DFT results

Q: What does r2SCAN give for CsCl-type yttrium arsenide?
A: The enthalpy of formation is -1.25 eV atom⁻¹.
In experiments on YAs (NaCl structure, Fm-3m), the formation enthalpy is -77.4 kcal/mol.

Task: estimate the r²SCAN+D3(BJ) result for Sn4HfS4Se6 (space group P3m1).
Answer: ρ 5.613 g/cm3, avg. NN distance rNN 2.639 Å, lattice constant a 3.747 Å, lattice constant c 30.54 Å and mean bond length between the Hf site and its 6 nearest neighbours 2.613 Å

Q: What does LDA give for IrFe2B3 (space group R32)?
A: The density of states within about 0.2 eV of the Fermi energy is 0.541 states/eV per atom.

Task: estimate the N12-SX result for GeI4 (germanium(IV) iodide) (space group I-42m).
Answer: theoretical band-gap energy 2.54 eV

Q: What does PBEsol give for CrCo4Ga3 (space group P4/mmm)?
A: The bulk modulus is 209 GPa.

Task: estimate the MACE-MPA-0 (machine-learned potential) result for Al6NiRuTi4 (space group Imm2).
Answer: G_VRH 64.85 GPa, polycrystalline Young's modulus (Hill) 168.2 GPa, Voigt-Reuss-Hill Poisson ratio ν_VRH 0.297, speed of sound (longitudinal, polycrystalline) 6.897 km s⁻¹, shear sound speed (polycrystalline) 3.708 km s⁻¹ and elastic-constant Debye temperature TD 499.2 K

Task: estimate the SOGGA11 result for Cu2WSe5 (space group C2/m).
Answer: theoretical band-gap energy 0.00 eV

Q: What does PET-OMat-S+D3(BJ) (machine-learned potential) give for Al2Cd2Te4Se (space group P-3m1)?
A: The bulk modulus is 34 GPa.